Calculated properties

| Crystal | Symmetry | Case | Theory | Remark | Result |
|---|---|---|---|---|---|
| Sr4PbS5 | I4/mmm | (100) surface, 8.4 Å film | HISS | - | ionization potential (IP) 5.18 eV |
| manganese silicide (MnSi<sub>2</sub>) | I4/mmm | - | DFT (PBEsol) | - | average volume per atom 11.5 Å³ per atom |
| Hf<sub>2</sub>ZrS<sub>3</sub>Se<sub>3</sub> | P31m | ultrathin sheet, 2 layers thick | HSEsol+SOC | - | m<sub>e</sub>* 0.41 mₑ |
| NbCr2S6 | C2/m | - | PBEsol+DMFT | - | largest local d moment surviving at long times in the paramagnet 2.698 μB; highest instantaneous on-site magnetic moment of the d electrons 3.036 μB |
| Au<sub>3</sub>Zn intermetallic | P-6m2 | substitutional silver impurity at the zinc site, 1 out of 9 | DFT (r2SCAN) | doubtful | energy of substitution 0.52 eV |
| VPtSe4 | - | point defect W_V in a sheet, sublattice concentration 1/6 | DFT (PBEsol) | doubtful: the moment doesn't fit the electron count, so bands are partly filled on this k-mesh | total spin moment per cell 2.82 μB; highest spin moment of any atom 0.817 μB |
| B1 CdO | - | substitutional palladium impurity at the cadmium site, 1 out of 16 | DFT (r2SCAN) | - | unit-cell edge length a 4.696 Å; mean distance between the dopant and its 6 nearest neighbours 2.291 Å; change in average atomic volume -0.610 % |
| strontium copper arsenide (Sr<sub>2</sub>Cu<sub>6</sub>As<sub>5</sub>) | I4/mmm | (101) surface plane, slab thickness = 12.4 Å | DFT (r2SCAN) | doubtful: the cells may differ in a second way, such as a distortion that only some of them made, so their differences needn't come from the stated change | DOS within ~0.2 eV of E<sub>F</sub> 0.328 states/eV per atom |
| copper zinc germanide (Cu<sub>6</sub>Zn<sub>5</sub>Ge) | P2/m | - | DFT (LDA) | - | DOS within ~0.4 eV of E<sub>F</sub> 0.251 states/eV per atom |
| ScTe | P4/nmm | (110) surface, 11.3 Å film | PET-OMAD-S (machine-learned potential) | - | surface energy 0.39 J/m^2 |
| CaNi<sub>4</sub>Sn<sub>2</sub> intermetallic | I4/mcm | (101) surface plane, slab thickness = 5.4 Å | HSEsol | - | DOS within ~0.2 eV of E<sub>F</sub> 0.367 states/eV per atom |
| MgZrNi2 | Fm-3m | - | BEEF-vdW | - | enthalpy of formation -0.36 eV per atom |